Simulation summary

At the r²SCAN+D3(BJ)-ATM level, a neutral niobium vacancy in NbPtPd₄ (#65) (36-site supercell, all Δμ = 0 relative to the elemental phases) (remark: doubtful: it includes the strain energy of another functional's geometry) shows a defect formation energy of 2.84 eV.